Simulation summary

[r2SCAN+rVV10] antipolar orthorhombic (Pbca) Hf0.5Zr0.5O2 with Ba on 3.12% of the cation sites and compensating vacancies on 1.56% of the O sites, clamped to the polar phase's (111) plane at +3% biaxial strain, in its own lowest orientation, one quasi-random Zr16Hf15BaO63 cell (remark: not checked against measurements): shortest pseudocubic lattice parameter = 5.106 Å, intermediate axis length of the pseudocubic unit cell = 5.155 Å, longest pseudocubic axis = 5.329 Å
[transition-state theory on rev-vdW-DF2//r2SCAN+rVV10] Ge(100)-2×1 with the dangling bond of every dimer atom saturated by one H, etch step (*Ge)2(*GeH)GeCl + H2O(g) → (*Ge)2GeCl(OH) + *GeH2 (H2O breaking the Ge-Ge dimer bond), simulation cell of 1.28 nm² (remark: r2SCAN+rVV10 missed its lab check on barriers): log10 of the forward rate per vacant site (s⁻¹) from the gas at a reactant partial pressure of 1 Torr and 25 °C = -12.2, log10 of the forward rate per vacant site (s⁻¹) from the gas at a reactant partial pressure of 1 Torr and 250 °C = -5.8, log10 of the forward rate per vacant site (s⁻¹) from the gas at a reactant partial pressure of 1 Torr and 600 °C = -2.3, log10 k (k in s⁻¹, reaction from the adsorbed state, 25 °C) = -7.1, log10 k (k in s⁻¹, reaction from the adsorbed state, 250 °C) = 0.9, log10 k (k in s⁻¹, reaction from the adsorbed state, 600 °C) = 5.1
[LAK on r2SCAN geometries] amorphous mixed oxide of indium, gallium and zinc in the atomic proportions 5:1:6, O atom (bonded to 2 In and 1 Zn; 1.87 Å from the defect) at interstitial H (charge -1; as a hydroxyl; nearest metals Zn at 2.3 Å, Zn at 2.6 Å, In at 2.7 Å, In at 2.9 Å and In at 2.9 Å) (remark: such values missed their lab check; a learned potential made the glass; it may ionize in a larger cell; metals trap two of the electrons, and in HSE06 such forms are almost never as stable as charge +1; includes a lasting rearrangement of the glass): ¹⁷O quadrupolar coupling constant C_Q = 3.79 MHz
[r2SCAN on HSE06 geometries] monoclinic HfO2, Ba at the Hf position paired with S at the O position (Ba_Hf–S_O), charge -1, spin 1/2, on the O site with 3 Hf at a mean 2.08 Å, about C1 symmetry, nucleus: Ba with 6 O at 2.36 to 2.61 Å and 1 S at 2.97 Å, part of the defect, 2.97 Å from the atom with the most spin (remark: this charge is never the stable one; the isotropic part lacks core polarization): isotropic ¹³⁷Ba hyperfine coupling a = 54.7 MHz, anisotropic ¹³⁷Ba hyperfine parameter b (A∥ = a + 2b) = 20.0 MHz
[PBEsol on r2SCAN geometries] Sn at an Ni site in a-Ni50Ta50, site average (remark: not checked against measurements; a learned potential made the glass; only 1 site gave a value; sites were chosen for an easy hop of the host's atom): vacancy exchange barrier with a neighboring Ni vacancy = 2.97 eV
[HSE] baddeleyite (ZrO2), interstitial N (N_i), M_tot = 1 μ_B at q = +4, M_tot = 0 μ_B at q = +3, metastable state at q = +3 (remark: one charge is never the lowest (negative U); from an extrapolated curve; such barriers missed their lab check, and real ones can be far lower): Marcus barrier for electron capture in charge state +4 = 1.03 eV
[HSE] Si dangling bond (three C back-bonds) near the nitrided SiO2/4H-SiC(0001) and (000-1) interfaces, 0.7 Å into the 4H-SiC from interface 1, the Si face, (0001), of 4H-SiC against nitrided SiO2, total charge 0, reaction: Si-H + NH3 → Si-NH2 + H2 (remark: one path at one site in one model; an end point may not be fully relaxed; the path dips below its start; not checked against measurements): E_IS − [E(neutral passivated site) + E(NH3, gas)] = 1.15 eV
[LAK with a full core hole on r2SCAN geometries] non-crystalline Ga-Zn oxide of metal composition Ga:Zn = 2:1, O atom (neighbours Ga at 1.99 Å (which has 5 O), Zn at 1.99 Å (4 O), Ga at 2.02 Å (5 O), Zn at 2.13 Å (4 O)), quenched, defect-free, sample ID 4, 1 eV broadening applied, energy calibrant: measured ZnO peak (remark: not checked against measurements; a learned potential made the glass): O K-edge XAS peak cross-section (1st of 2 peaks) = 1.50 Mb, O K-edge XAS peak cross-section (peak 2 of 2) = 0.60 Mb
[rev-vdW-DF2//r2SCAN+rVV10] S-covered Au(100) at a coverage of 3.0 S atoms/nm², starting from the clean surface, reaction S(g) → S(surface), surface area of 1.34 nm² per cell (remark: r2SCAN+rVV10 missed its lab check): average reaction energy from zero to this coverage = -3.84 eV
[r2SCAN+rVV10//rev-vdW-DF2] decomposition of surface-bound MoOF4 to surface-bound MoOF3 and F on Mo(110) with 14.3 coadsorbed Al atoms per nm², in-plane cell area 1.12 nm² (remark: the same calculation in rev-vdW-DF2 missed its lab check on clean surfaces' barriers): TS energy vs. gas-phase reactant = -3.75 eV, coverage-induced shift of the transition-state energy from its clean-surface value, both relative to the gas phase = 0.35 eV
[r²SCAN] B located at the Σ5 (001) twist grain boundary of bcc W, most favorable segregation site, 1 solute per 1.00 nm²: closest B-W separation at the solute atom = 2.23 Å, Bader charge on the B solute atom = -1.20 e, B solute Voronoi volume = 11.0 Å^3
[HSE06 ΔSCF on r2SCAN+rVV10 geometries] clean Cu2O(111) surface, surface Cu atom (bonded to O, and to C of the adsorbate; 0.7 Å below the adsorbate-free surface's top heavy atom) beside reacted SiMe3Cl (split into C3H9Si (on Cu and O) and Cl (on Cu)), surface concentration Γ = 0.81 nm⁻² (remark: its lab check passed, but had no case like this; another termination may be more stable; the surface is metastable, as it has a lower form; includes a rearrangement of the slab; other products may be lower; less sure for a transition metal in a compound): Cu 2p3/2 binding energy shift relative to the substrate peak = 0.46 eV
[HSE06 on r2SCAN geometries] amorphous In-Ga-Zn oxide (In:Ga:Zn = 10:1:1), In atom (neighbours O at 2.08, 2.14, 2.24 and 2.28 Å; H at 1.87 Å; nearest metal In at 3.12 Å; 1.87 Å from the defect) at an O vacancy holding one H (charge +1; as H on metal; the missing O was bonded to 3 In and 1 Zn; nearest metals In at 2.2 Å, In at 2.3 Å, Zn at 2.7 Å, In at 2.7 Å and Zn at 3.6 Å) (remark: such values missed their lab check, which had only other elements; a learned potential made the glass): nuclear quadrupole interaction constant C_Q(¹¹⁵In) = 145 MHz, electric-field-gradient (EFG) asymmetry η = 0.59
[PBEsol (partly with r2SCAN force constants) + T-matrix and Boltzmann transport] monoclinic Ga2O3, Mn at the Ga position (Mn_Ga), octahedrally coordinated Ga site, +1 charge state, spin with 3 unpaired electrons, without carrier scattering, 1e20 cm⁻³ defects (remark: the same calculation in r2SCAN missed its lab check on dopants that give free carriers; the defect's scattering is probably a little low; leaves out scattering by the defect's spin or reorientation): mean defect-induced phonon scattering rate at 1.5 THz = 0.48 ns⁻¹, mean defect-induced phonon scattering rate at 2 THz = 2.2 ns⁻¹, mean defect-induced phonon scattering rate at 3 THz = 8.5 ns⁻¹, mean defect-induced phonon scattering rate at 4 THz = 29 ns⁻¹, mean defect-induced phonon scattering rate at 6 THz = 43 ns⁻¹
[r2SCAN+rVV10] Si3N4(0001) (β phase, NH2: 6.0 nm⁻², NH: 6.0 nm⁻²), N atom (in a molecule with no bond to the surface; bonded to H, N and C; donating an H bond to N) of intact adsorbed benzotriazole, surface concentration Γ = 0.67 nm⁻²: length of the N–H bond = 1.04 Å, d_N-N = 1.35 Å, length of the N–C bond = 1.35 Å, H-bond distance between its own H and the accepting N atom = 1.83 Å, height relative to the topmost heavy atom of the surface before adsorption = 2.0 Å
[r²SCAN] Ni-Al compound Ni5Al3 (Cmmm, #65), O at a vacancy of Ni near Ni on Al's site, replacing one 2b Al atom, with the a axis shorter than b (remark: probably only metastable against splitting into two defects; another form has nearly the same energy; it's magnetic in only some functionals): Ω_rel (supercell size: 192 sites) = -1.5 Å^3, shortest defect–Al distance = 1.83 Å, Bader charge of the O defect atom = -1.65 e
[r2SCAN+rVV10//rev-vdW-DF2] the reaction MoOI3* → MoOI2* + I* on Mo/Si-terminated tetragonal MoSi2(110) (remark: this method puts whole depositions too far uphill): reaction energy with each species adsorbed separately = 0.08 eV
[RPBE + harmonic transition-state theory on rescaled rev-vdW-DF2 geometries and vibrations] F diffusion into the stepped Rh(211) surface, weakest-bound atom of a 5.6 atoms/nm² F adlayer (4 per supercell), from its preferred adsorption site to its preferred subsurface site in the top 2.15 Å, others still adsorbed (remark: not checked against measurements; the saddle leads to a state with a displaced host atom): decimal logarithm of the rate constant k in reciprocal seconds at 200 °C = -33.7, decimal logarithm of the rate constant k in reciprocal seconds at 300 °C = -25.6, decimal logarithm of the rate constant k in reciprocal seconds at 400 °C = -20.0
[LAK on r2SCAN geometries] amorphous mixed oxide of indium, gallium and zinc in the atomic proportions 3:2:1, O atom (bonded to 2 In and 2 Ga; 2.51 Å from the defect) at an O vacancy holding one H (charge -1; as H on metal; the missing O was bonded to 2 In and 2 Ga; nearest metals Ga at 1.7 Å, Ga at 1.9 Å, In at 2.9 Å, In at 3.4 Å and In at 3.4 Å) (remark: such values missed their lab check; a learned potential made the glass; it may ionize in a larger cell; metals trap two of the electrons, and in HSE06 such forms are almost never as stable as charge +1; includes a lasting rearrangement of the glass): ¹⁷O quadrupolar coupling constant C_Q = 3.11 MHz
[G0W0@ωB97X-D3(BJ)//ωB97X-D3(BJ)] gaseous Ru(CO)4(SMe2), name: tetracarbonyl(dimethyl sulfide)ruthenium (remark: not checked against measurements): binding energy of the occupied level numbered 1 from the HOMO, degenerate sets counted once = 7.7 eV, binding energy of the occupied level numbered 2 from the HOMO, degenerate sets counted once = 9.4 eV, binding energy of the occupied level numbered 3 from the HOMO, degenerate sets counted once = 9.5 eV, binding energy of the occupied level numbered 4 from the HOMO, degenerate sets counted once = 10.6 eV, binding energy of the occupied level numbered 5 from the HOMO, degenerate sets counted once = 12.7 eV, binding energy of the occupied level numbered 6 from the HOMO, degenerate sets counted once = 13.8 eV
[HSE] an O vacancy near the interface of HfO2 on Si(001), 2.7 Å into the amorphous HfO2 from interface 1, the upper (001) face of Si against HfO2, total charge 0, reaction: the O vacancy + H2 → 2 H on its cations (remark: one path at one site in one model; the start was held apart, and is no minimum; the H2 is bound to the site; a doubtful saddle; no saddle lies above both ends; not checked against measurements): activation energy of the forward reaction = 0.00 eV
[HSE] ordered In0.25Al0.75P (P-43m, #215), interstitial Au (Au_i), ordered alloy (remark: a lower state may be missing; this method missed its lab check): upper limit of the stable charge-state range = 1 e, lowest charge state that is stable = -1 e
[PBEsol on HSE06 geometries] 4H-SiC (P63mc), Rh on Si's site, 4H polytype, charge -2, spin 3/2, on the hexagonal site of Si, about C3v symmetry, nucleus: C with 3 Si at 1.82 Å and 1 Rh at 2.09 Å, 2.09 Å from the atom with the most spin: isotropic ¹³C hyperfine coupling constant = 5.63 MHz, dipolar ¹³C hyperfine coupling constant T (A∥ = a_iso + 2T) = 3.94 MHz, spin density integrated over the atom's Voronoi cell = 0.180 electrons
[PBE0-D3(BJ)/SMD//B3LYP-D4] aqueous cleavage of the Sn-O bond of Sn(OH)3-OIn(OH)2(H2O) (a cluster model of an oxide of In, Ga, Zn or Sn, such as IGZO or ITO) by F⁻, 3 extra explicit H2O, [etchant] = 1 M, incoming ligand coordinates to the metal first (remark: this method missed its lab check; includes the metal's uptake of water; the metal may hold too few waters; forms with a further bridge, which can be much lower, were left out): relative Gibbs energy of the pre-reactive complex (25 °C, separated reactants as zero) = -67.7 kJ mol⁻¹, Gibbs free energy of the first transition state (Sn-F bond formation) relative to the separated reactants at 25 °C = -25.2 kJ mol⁻¹, Gibbs free energy change from the separated reactants to the bond-intact intermediate bearing a new non-water ligand on the metal center at 25 °C = -81.4 kJ mol⁻¹, G(product complex) − G(separated reactants) at 25 °C = -60.5 kJ mol⁻¹